Calculations on tetragonal calcium disulfide (I4/mcm, no. 140) with rMS-RPBEl yield an electron band mass of 0.56 m₀. Calculations on trigonal AlAs₂In₂N (P3m1, no. 156) with rev-vdW-DF2 yield a cell volume per atom of 22.2 Å3/atom. Calculations on InSbTe2 (C2/m) with r2SCAN meta-GGA yield a cell volume per atom of 32.1 Å3/atom. With r2SCAN meta-GGA, we obtain for orthorhombic AuCsPbTe₂ (Cmme, no. 67) an electron band mass of 0.46 m₀. With r2SCAN meta-GGA, we obtain for tetragonal Ag₂In₄Zr (P4/mmm, no. 123) a phonon-limited basal-plane resistivity at room temperature of 14.97 μΩ-cm, a c-axis electron-phonon resistivity at room temperature of 29.65 μΩ-cm, a total EPC strength λ of 0.409 and an electron mean free path at room temperature of 10.56 nm. Calculations on cubic AuCo₄Lu (F4̄3m, no. 216) with HSE06 hybrid DFT yield an enthalpy of formation of -0.31 eV/atom. Calculations on rhombohedral GaRuSr₂ (R3m, no. 160) with GGA-PBEsol yield an elastic stiffness coefficient c33 of 23.81 GPa, an elastic stiffness coefficient c44 of 4.08 GPa, a direction-averaged Drude plasma frequency of 3.511 eV, an ω_p (basal plane) of 3.630 eV, a c-axis unscreened plasma energy of 3.262 eV and an orientation-averaged ρλ product of 16.06 10⁻¹⁶ Ω m². Calculations on tetragonal GaPSe₄ (P4̄2c, no. 112) with PBEsol+D3(BJ) (remark: doubtful: it relaxed to a cell whose proportions differ from the given one's by over 8%) yield an electron band mass of 0.52 m₀. Calculations on cubic AlW (Fd3̄m, no. 227) with GGA-PBEsol yield an average DOS within approximately ±0.2 eV of the Fermi level of 0.253 states/eV per atom, an avg. Fermi velocity v_F of 4.788 10⁵ m/s, an isotropic shear modulus μ (Hill approximation) of 56.94 GPa, a Young's modulus (Voigt–Reuss–Hill average) of 156.9 GPa, an elastic stiffness coefficient c11 of 229.7 GPa and an elastic stiffness coefficient c12 of 205.2 GPa. Calculations on triclinic PS₂SeTeTl (P1, no. 1) with SCAN (remark: doubtful) yield an electron band mass of 0.34 m₀. With r2SCAN meta-GGA, we obtain for rhombohedral IrSc₂Ti₃ (R3̄m, no. 166) an enthalpy of formation of -0.37 eV/atom. Calculations on cubic AlPt₂Ti (Fm3̄m, no. 225) (constrained to the TiCu₂Al lattice) with HSE06 hybrid DFT yield a softest optical mode frequency at q = 0 (negative if unstable) of -57.54 cm⁻¹.